Simulation summary

Ga₂PSb [I4̄2d], (110) facet; r²SCAN; ionization potential 5.1 eV
Mg₄SSe₂Te [P4̄m2]; r²SCAN; lattice thermal conductivity along the a axis at 300 K from the Boltzmann transport equation with r2SCAN 12.36 W/m-K; b-axis κl at T = 300 K obtained by solving the BTE with the r²SCAN functional 12.36 W/m-K; κL,c(300 K) from DFT (r2SCAN) + phonon BTE 6.86 W/m-K; thermal-conductivity-weighted median phonon mean free path at 300 K from r2SCAN BTE calculations 59.2 nm; κL (avg., isotopically pure, 300 K, r2SCAN-BTE) 11.14 W/m-K; Γ_4ph/Γ_total of heat-carrying phonons at 300 K (r2SCAN, BTE) 12.0 %
Ca₂IrP₂Pd [Pmc2₁]; r²SCAN; density 6.22 g/cc; decomposition energy (negative if stable) 58 meV atom⁻¹; energy of cohesion 4.77 eV atom⁻¹; DOS at EF 0.62 per eV per atom
Ir₅MgSc₆ [Immm]; r²SCAN; ΔEf -1.0 eV atom⁻¹
InS₃Sc [I4₁/amd], temperature: 300, grain: 50; Boltzmann equation in r2SCAN; orientation-averaged phonon thermal conductivity at 300 K from r²SCAN Boltzmann transport calculations 3.70 W/m-K; lattice thermal conductivity along the least conductive direction at 300 K (BTE, r2SCAN) 3.25 W/m-K; κL anisotropy (max/min) at 300 K from the r²SCAN phonon BTE 1.21; mean relative phonon linewidth at 300 K (BTE, r2SCAN) 1.92 %; coherence fraction κC/(κP + κC) at 300 K from r2SCAN BTE calculations 7.88 %; mean phonon thermal conductivity κph at 300 K and 50 nm grain size calculated with the r2SCAN functional 1.5 W/m-K
Fe₈MnTa₃ [R3m], (011̄5) facet; r²SCAN; γ_surf 2.9 J/m2
Na₂Nb₄O₁₁ [R3c]; r2SCANh; net magnetization 0.0 μB/atom
Na₂S₂Zn [Ibam]; r²SCAN; net magnetization 0.0 μB/atom
CCdHf₂ [Cmcm]; r²SCAN; net magnetization 0.0 μB/atom
C₄Ta₃Zr [I4/mmm]; r²SCAN; ΔEf -0.8 eV atom⁻¹
alpha-As₂BaZn₂; r²SCAN; density 5.99 g/cc; decomposition energy (negative if stable) -113 meV atom⁻¹; energy of cohesion 2.98 eV atom⁻¹
Ga₂P₂Sr [R3̄m]; rev-vdW-DF2; density 4.26 g/cc; decomposition energy (negative if stable) 9 meV atom⁻¹